First-principles data

| crystal | space group | case | theory | remark | result |
|---|---|---|---|---|---|
| B₂H₆ adsorbed on a β-Si₃N₄(0001) surface terminated with 6.0 OH nm⁻² and 6.0 NH nm⁻² | - | molecular adsorption, coverage 0.67 nm⁻² | r2SCAN+rVV10 | the surface is metastable, as it has a lower form | deformation energy of the surface 0.01 eV; deformation energy of the adsorbate 0.00 eV; interaction energy of the deformed adsorbate and surface -0.31 eV; nonlocal dispersion term of the adsorption energy -0.17 eV |
| gas-phase reaction SiH2(CH3)2 → SiH(CH3)2 + H | - | - | rev-vdW-DF2//PBE0-D3(BJ) | not checked against measurements | reaction enthalpy at 298 K 381.5 kJ/mol |
| Ti-doped polar orthorhombic ZrO₂ (Pca2₁) with Ti on 3.12% of cation sites | - | zero stress, single Zr₃₁TiO₆₄ SQS, homogeneous polarization switching via the tetragonal phase | r2SCAN+rVV10 | this method missed its lab check; real films switch at far lower fields | intrinsic coercive field from the path's steepest slope (forward) 10.0 MV/cm; intrinsic coercive field from the path's steepest slope (backward) 10.0 MV/cm |
| cubic GaAs | F4̄3m, No. 216 | γ-line for a rigid shift of 1/2[11̄0] on the (111) plane, shuffle-set slip, ε_zz = +3% (z along the slip-plane normal), with the work term for the corresponding constant stress | PBEsol on r2SCAN geometries | not checked against measurements | unstable stacking fault energy (relaxed only along the normal) 1124 mJ/m² |
| t-phase ZrO₂ (P42/nmc) with 3.12% Sr (cation-site basis) and 1.56% compensating O vacancies (O-site basis) | - | fully relaxed Zr₃₁SrO₆₃ supercell, one special quasi-random structure | HSE | the same calculation in r2SCAN+rVV10 missed its lab check; functionals disagree widely | mean static permittivity (at fixed strain) 79.3; lowest principal static permittivity (at fixed strain) 20.9; middle principal static permittivity (at fixed strain) 72.1; highest principal static permittivity (at fixed strain) 144.7 |
| the aqueous cleavage of the Si-N bond of Si(NHSiH3)2(NH2)-NH2 (a cluster model of silicon nitride) by HF with H3O⁺ | - | 3 further explicit waters, etchant at 1 mol/L, its parts already together, associative path | DLPNO-CCSD(T)/CBS//B3LYP-D4 plus ωB97M-V/SMD solvation | this method missed its lab check; the change with temperature is unreliable; rough, as its top isn't a saddle; ωB97M-V's Si-N barriers are far below those from measured etch rates | log10 of the Eyring rate per bond in s⁻¹ (80 °C, 1 mol/L of preassociated etchant) 7.5 |
| the reaction N(CH3)2* → CH3NCH2* + H* on Si-terminated TaSi2(10-12) | - | - | harmonic transition-state theory on RPBE//rev-vdW-DF2 | - | log10 of the forward rate constant in s⁻¹ (200 °C) -1.0; log10 of the forward rate constant in s⁻¹ (300 °C) 1.6; log10 of the forward rate constant in s⁻¹ (400 °C) 3.5; log10 of the backward rate constant in s⁻¹ (300 °C, per site at unit coverages) 3.6 |
| 3R-MoS2 | R3m | interstitial H | r2SCAN+rVV10 | a lower state may be missing | unpaired electrons (charge +1) 0.0; unpaired electrons (charge 0) 1; unpaired electrons (charge -1) 0.0; local moment on the H atom (charge 0, in its PAW sphere) 0.06 μB |
| dimerized Si(100)-(2×1), θ(H) = 1 ML, one H on every dimer atom | - | reaction Si-H* + Zr(NMe2)4 → Si-Zr(NMe2)3* + HNMe2 (ligand exchange on a hydrogen-ended surface), 1.18 nm² supercell | r2SCAN+rVV10 | - | length of the new Zr-Si bond in the product 2.82 Å |
| reaction MoO2Br2(g) + 3/8 (CH3)2NNH2(g) → Mo(s) + 3/4 CO2(g) + 3/8 N2(g) + 2 HBr(g) + 1/2 H2O(g) | - | - | rev-vdW-DF2 | this method missed its lab check, putting depositions too far uphill | electronic reaction energy 1.48 eV; reaction free energy with each gas at 1 bar (200 °C) -0.15 eV; reaction free energy with each gas at 1 bar (300 °C) -0.45 eV; reaction free energy with each gas at 1 bar (400 °C) -0.74 eV |
| an O vacancy near the interface of HfO2/SiO2 on Si(110) | - | 0.9 Å into the amorphous HfO2 from interface 2, the first interface of SiO2 with HfO2, at a site bonded to 3 Hf | TASK | one site in one model; a metastable level in HSE06; a lower structure may be missing; the same calculation in HSE06 missed its lab check | transition level above valence band of Si (+2/+1) 0.82 eV |
| amorphous In-Ga-Zn oxide (In:Ga:Zn = 4:2:3) | - | In atom (bonded to 6 O; to 5 O without the defect; 3.79 Å from the defect) at an O vacancy (charge 0; the missing O was bonded to 1 In, 1 Ga and 1 Zn; nearest metals Ga at 1.5 Å, In at 1.7 Å, Zn at 2.3 Å, In at 3.2 Å and Zn at 3.4 Å) | r²SCAN | such values missed their lab check, which had only other elements; a learned potential made the glass | quadrupole coupling C_Q of ¹¹⁵In 186 MHz; field-gradient asymmetry η 0.84 |
| trimethylsilylated α-cristobalite SiO₂(101) (2.4 OSiMe3/nm², 2.4 OH/nm²) | - | surface Si atom (bonded to O and 2 C, and to O of the adsorbate; 1.5 Å below the adsorbate-free surface's top heavy atom) beside reacted atomic O (turned into CH3O (with CH3 from the slab, on Si)), surface coverage 0.61 nm⁻² | r2SCAN ΔSCF on r2SCAN+rVV10 geometries | its lab check passed, but had no case like this; one of several forms of this termination; other products may be lower | core-level Si 2p3/2 binding energy (from the vacuum level of the adsorbate-free surface, calibrated to one measured line) 106.64 eV; core-level Si 2p3/2 binding-energy shift (relative to the substrate's own line) -1.20 eV; initial-state part of the Si 2p3/2 shift (relative to the substrate's own line) -1.05 eV; final-state (screening) part of the Si 2p3/2 shift (relative to the substrate's own line) -0.15 eV |
| amorphous In-Ga oxide (In:Ga = 1:5) | - | O atom (neighbours Ga at 1.86 Å (which has 5 O), Ga at 1.91 Å (3 O), Ga at 1.95 Å (5 O); 2.29 Å from the defect) at an O vacancy holding one H (charge -1; as H on metal; the missing O was bonded to 3 Ga; nearest metals Ga at 1.9 Å, Ga at 2.0 Å, Ga at 2.6 Å, Ga at 3.2 Å and Ga at 3.4 Å) | LAK on r2SCAN geometries | such values missed their lab check; a learned potential made the glass; metals trap two of the electrons, and in HSE06 such forms are almost never as stable as charge +1 | quadrupole coupling C_Q of ¹⁷O 3.13 MHz; field-gradient asymmetry η 0.36 |
| amorphous In-Ga-Zn oxide (In:Ga:Zn = 1:3:2) | - | O atom (bonded to 2 Ga and 1 Zn at 1.86 to 2.04 Å), defect-free, quenched sample 1 | r²SCAN | such values missed their lab check; a learned potential made the glass | quadrupole coupling C_Q of ¹⁷O -3.45 MHz; field-gradient asymmetry η 0.84 |
| polar o-Hf₀.₅Zr₀.₅O₂ co-doped with cation-site Nb (6.25%) and anion-site N (3.12%) | - | zero stress, single Hf₁₅Zr₁₅Nb₂O₆₂N₂ SQS, homogeneous polarization switching via the tetragonal phase | r2SCAN+rVV10 | - | mean travel of the anions relative to the cations 0.565 Å; effective charge of an anion over its travel -1.96 e |